Nb-doped 2H-WSe2 (P63/mmc) with 3.12% of W sites substituted (5.0×10²⁰ cm⁻³), layered bulk, neutral dopants in a periodic supercell, undoped r2SCAN+rVV10 lattice parameters, without SOC by TASK on r2SCAN+rVV10 geometries (remark: the same calculation in HSE06 missed its lab check) -> optical hole mass with EF shifted rigidly in the undoped host bands to give the same hole count 0.836 mₑ, unscreened plasma energy of the undoped host in the rigid-band approximation at the same hole concentration 0.912 eV
Nb-doped 2H-WSe2 (P63/mmc) with 4.17% of W sites substituted (6.7×10²⁰ cm⁻³), layered bulk, neutral dopants in a periodic supercell, undoped r2SCAN+rVV10 lattice parameters, without SOC by TASK on r2SCAN+rVV10 geometries (remark: the same calculation in HSE06 missed its lab check; the sampled k-points may miss some valleys) -> optical effective mass of the undoped host with the same number of holes in a jellium background 0.817 mₑ, unscreened ħω_p (undoped host, same hole concentration in jellium) 1.06 eV
V-doped 2H-MoS2 (P63/mmc) with 2% of Mo sites substituted (3.7×10²⁰ cm⁻³), layered bulk, neutral dopants in a periodic supercell, undoped r2SCAN+rVV10 lattice parameters, without SOC by TASK on r2SCAN+rVV10 geometries (remark: the same calculation in HSE06 missed its lab check) -> optical hole mass with EF shifted rigidly in the undoped host bands to give the same hole count 0.752 mₑ, unscreened plasma energy of the undoped host in the rigid-band approximation at the same hole concentration 0.823 eV
SiGe:Sb (F-43m, N_Sb = 8.7×10²⁰ cm⁻³, 3.7% of Si sites), ordered-alloy model without spin-orbit coupling, periodic arrangement of neutral dopant atoms, undoped bulk r2SCAN cell dimensions by LAK on r2SCAN geometries (remark: the same calculation in HSE06 missed its lab check) -> optical effective mass of the undoped host in the rigid-band approximation at the same electron concentration 0.385 mₑ, rigid-band unscreened plasma energy of the pristine host at equal electron density 1.76 eV
As-doped 2H-MoSe2 (P63/mmc) with 1.56% of Se sites substituted (5.0×10²⁰ cm⁻³), layered bulk, neutral dopants in a periodic supercell, undoped r2SCAN+rVV10 lattice parameters, without SOC by TASK on r2SCAN+rVV10 geometries (remark: the same calculation in HSE06 missed its lab check) -> optical hole mass with EF shifted rigidly in the undoped host bands to give the same hole count 0.947 mₑ, unscreened plasma energy of the undoped host in the rigid-band approximation at the same hole concentration 0.857 eV
As-doped 2H-WSe2 (P63/mmc) with 2.08% of Se sites substituted (6.7×10²⁰ cm⁻³), layered bulk, neutral dopants in a periodic supercell, undoped r2SCAN+rVV10 lattice parameters, without SOC by r2SCAN on r2SCAN+rVV10 geometries (remark: the same calculation in HSE06 missed its lab check; the sampled k-points may miss some valleys) -> optical effective mass of the undoped host with the same number of holes in a jellium background 0.860 mₑ, unscreened ħω_p (undoped host, same hole concentration in jellium) 1.04 eV
Ta-doped 2H-MoS2 (P63/mmc) with 2% of Mo sites substituted (3.7×10²⁰ cm⁻³), layered bulk, neutral dopants in a periodic supercell, undoped r2SCAN+rVV10 lattice parameters, without SOC by r2SCAN on r2SCAN+rVV10 geometries (remark: the same calculation in HSE06 missed its lab check) -> optical hole mass with EF shifted rigidly in the undoped host bands to give the same hole count 0.785 mₑ, unscreened plasma energy of the undoped host in the rigid-band approximation at the same hole concentration 0.805 eV
Si3Ge (P-4m2) with a substitutional As concentration of 2.5×10²⁰/cm³ (2.08% of Ge lattice sites), ordered-alloy model without spin-orbit coupling, periodic arrangement of neutral dopant atoms, undoped bulk r2SCAN cell dimensions by LAK on r2SCAN geometries (remark: the same calculation in HSE06 missed its lab check) -> optical effective mass of the undoped host in the rigid-band approximation at the same electron concentration 0.450 mₑ, rigid-band unscreened plasma energy of the pristine host at equal electron density 0.877 eV
2H-MoSe2 (P63/mmc) with Br on 6.25% of the Se sites (2.0×10²¹ cm⁻³), bulk layered crystal, periodic array of neutral dopants, at the undoped r2SCAN+rVV10 lattice, no spin-orbit coupling by r2SCAN on r2SCAN+rVV10 geometries (remark: the same calculation in HSE06 missed its lab check; the sampled k-points may miss some valleys) -> m*_opt (undoped host + jellium, same electron concentration) 0.773 mₑ, unscreened free-carrier plasma energy of the undoped crystal with as many electrons and a uniform neutralising background 1.90 eV
cubic SiC (3C, F-43m) doped with 4.5×10²⁰ cm⁻³ Bi (0.926% of the Si sites), neutral dopants on a regular lattice, r2SCAN cell of the dopant-free crystal, SOC off by LAK on r2SCAN geometries (remark: the same calculation in HSE06 missed its lab check) -> optical effective mass of the undoped host in the rigid-band approximation at the same electron concentration 0.337 mₑ, rigid-band unscreened plasma energy of the pristine host at equal electron density 1.35 eV
3C-SiC crystal (F-43m) with 3.0×10²¹ tellurium atoms per cubic centimeter incorporated on 6.25% of its silicon sites, neutral dopants on a regular lattice, r2SCAN cell of the dopant-free crystal, SOC off by HSE06 on r2SCAN geometries (remark: this method missed its lab check) -> optical effective mass of the undoped host in the rigid-band approximation at the same electron concentration 0.452 mₑ, rigid-band unscreened plasma energy of the pristine host at equal electron density 4.29 eV
SiGe (F-43m) with Ga on 1.56% of the Si sites (3.7×10²⁰ cm⁻³), ordered alloy, periodic array of neutral dopants, at the undoped r2SCAN lattice, no spin-orbit coupling by LAK on r2SCAN geometries (remark: the same calculation in HSE06 missed its lab check) -> optical hole mass with EF shifted rigidly in the undoped host bands to give the same hole count 0.314 mₑ, unscreened plasma energy of the undoped host in the rigid-band approximation at the same hole concentration 1.27 eV
Si3Ge (P-4m2) with a substitutional Al concentration of 1.9×10²⁰/cm³ (1.56% of Ge lattice sites), ordered-alloy model without spin-orbit coupling, periodic arrangement of neutral dopant atoms, undoped bulk r2SCAN cell dimensions by LAK on r2SCAN geometries (remark: the same calculation in HSE06 missed its lab check) -> optical hole mass with EF shifted rigidly in the undoped host bands to give the same hole count 0.328 mₑ, unscreened plasma energy of the undoped host in the rigid-band approximation at the same hole concentration 0.890 eV
2H-MoSe2 (space group P63/mmc) doped with 2.0×10²¹ cm⁻³ arsenic occupying 6.25% of the selenium sites, layered bulk, neutral dopants in a periodic supercell, undoped r2SCAN+rVV10 lattice parameters, without SOC by r2SCAN on r2SCAN+rVV10 geometries (remark: the same calculation in HSE06 missed its lab check) -> optical hole mass with EF shifted rigidly in the undoped host bands to give the same hole count 1.05 mₑ, unscreened plasma energy of the undoped host in the rigid-band approximation at the same hole concentration 1.63 eV
cubic SiC (3C, F-43m) doped with 4.5×10²⁰ cm⁻³ As (0.926% of the C sites), neutral dopants on a regular lattice, r2SCAN cell of the dopant-free crystal, SOC off by TASK on r2SCAN geometries (remark: the same calculation in HSE06 missed its lab check) -> optical effective mass of the undoped host in the rigid-band approximation at the same electron concentration 0.308 mₑ, rigid-band unscreened plasma energy of the pristine host at equal electron density 1.42 eV
SiGe:Bi (F-43m, N_Bi = 3.7×10²⁰ cm⁻³, 1.56% of Si sites), ordered-alloy model without spin-orbit coupling, periodic arrangement of neutral dopant atoms, undoped bulk r2SCAN cell dimensions by LAK on r2SCAN geometries (remark: the same calculation in HSE06 missed its lab check) -> optical effective mass of the undoped host in the rigid-band approximation at the same electron concentration 0.338 mₑ, rigid-band unscreened plasma energy of the pristine host at equal electron density 1.22 eV